Simulation summary

Li$_{6}$TaBiO$_{8}$ (No. 42)
functional: HSE06
ΔH$_{mix}$ relative to Li$_{3}$BiO$_{4}$ (I$\bar{4}$3m) and Li$_{3}$TaO$_{4}$ (I$\bar{4}$3m): 0.091 meV per atom